Computed values

orthorhombic HgZn$_{2}$Si$_{3}$As$_{6}$ (Pna2$_{1}$) was studied in r2SCAN, where its ΔH$_{f}$ equals -0.19 eV atom⁻¹.
Within the study of a defect (r²SCAN, against HSE06's band edges), a P substitutional on S in orthorhombic ZnCu2GeS4 is found to have an E$_{form}$ (mid-gap Fermi level, growth conditions favoring the defect) of 0.93 eV.
Within r²SCANh, In8Ga6AlMoF32 (P2/m) is found to have a ΔH$_{f}$ of -2.62 eV atom⁻¹.
HfTaBC (Cmcm) was studied in r2SCAN, where its ΔH$_{f}$ equals -0.92 eV atom⁻¹.
rhombohedral sodium rhodium oxide NaRhO$_{3}$ (R$\bar{3}$) was studied in r2SCAN, where its crystallographic density D$_{x}$ equals 4.74 g/cm³, its E$_{compound}$ − E$_{competing}$ phases equals 34 meV atom⁻¹ and its cohesive energy equals 4.10 eV atom⁻¹.
KScGeO4 (Pnma) (no spin) was studied in r²SCAN+rVV10, where its ΔH$_{f}$ equals -2.61 eV atom⁻¹.
the monoclinic tantalum tungsten boride TaW$_{3}$B$_{4}$ (210) surface (Pm) was studied in r2SCAN, where its adsorption energy of intact NH$_{3}$ (r²SCAN) equals -1.47 eV.
Within HSE06, hexagonal CdB$_{2}$O$_{4}$ (P6$_{3}$) is found to have a calculated minimum direct band gap of 5.40 eV, a crystallographic density D$_{x}$ of 5.38 g/cm³ and an E$_{compound}$ − E$_{competing}$ phases of 25 meV atom⁻¹.
Within r²SCAN+rVV10, triclinic (COS)$_{2}$(CO$_{2}$)$_{9}$ (P$\bar{1}$) is found to have a crystallographic density D$_{x}$ of 1.73 g/cm³, an E$_{compound}$ − E$_{competing}$ phases of 34 meV atom⁻¹ and a cohesive energy of 5.71 eV atom⁻¹.
The (2-1-13) surface of LaAcCoAlO6 (R3) (no spin) was studied in r2SCAN, where its surface formation energy equals 1.76 J/m².
Within r2SCAN, cubic NaTlCu$_{12}$Al$_{16}$Th$_{2}$O$_{48}$ (F23) is found to have a modulus of rigidity of 138 GPa and an E of 346 GPa.
Within r²SCAN+rVV10, monoclinic lutetium bismuth sulfide Lu$_{3}$BiS$_{6}$ (P2$_{1}$/m) is found to have an average volume per atom of 25.0 Å³/atom.
rhombohedral cobalt oxide CoO (R$\bar{3}$m) was studied in r2SCAN, where its crystallographic density D$_{x}$ equals 6.37 g/cm³, its cohesive energy equals 4.80 eV atom⁻¹ and its total DOS at the Fermi energy equals 0.083 per eV per atom. As measured, CoO (Fm-3m) has a cohesive energy of 937 kJ/mol (heats of formation). As measured, CoO (rock salt, Fm-3m) has a density of 6.438 g/cm³ (299 K, X-ray density).
orthorhombic lithium tungsten nitride Li$_{3}$W$_{2}$N$_{5}$ (Cmc2$_{1}$) was studied in r²SCAN+rVV10, where its crystallographic density D$_{x}$ equals 6.17 g/cm³, its E$_{compound}$ − E$_{competing}$ phases equals 70 meV atom⁻¹ and its cohesive energy equals 5.31 eV atom⁻¹.
Within r2SCAN, the tetragonal manganese silicide MnSi$_{2}$ (102) surface (P4/mmm) is found to have an E$_{vac}$ − E$_{F}$ of 4.56 eV.
A neutral O vacancy in KAg3O4 (Pm-3n) (O-rich) was studied in r2SCAN, where its E$_{form}$ equals 0.93 eV.